Q: What does ωB97M-V//PBE0-D3(BJ) give for the gas-phase reaction Si(CH3)3(N(C(CH3)(NCH3))(CH3)) → Si(CH2)(CH3)(N(C(CH3)(NCH3))(CH3)) + CH4 (remark: this method missed its lab check on main-group barriers)?
A: The activation enthalpy at 298 K (one step) is 325.5 kJ/mol.